First-principles data

We ran HSE06 on a (010) slab of wurtz-stannite AgCd₂GaS₄ (S-terminated, with Ag beneath, from the bulk band edges) and found that its ionization potential (IP) is 6.82 eV.
We ran HSE06 on a (101) slab of Bi₄F₂OSr₈ (I4/mmm, no. 139) (Sr-terminated, with Bi, Sr and F beneath, from the bulk band edges) and found that its ionization potential (IP) is 2.92 eV.
When a (112̄0) slab of MgTe₂Zn (R3m, no. 160) (MgTe2Zn-terminated, with MgTe2Zn beneath, from the bulk band edges) is calculated with r2SCAN+rVV10, the ionization potential (IP) is 5.68 eV.
We ran r2SCAN on a (101) slab of HfLa₂O₅ (Pnma, no. 62) (terminated by a half layer of O, with Hf beneath, from the bulk band edges) and found that its ionization potential (IP) is 5.90 eV.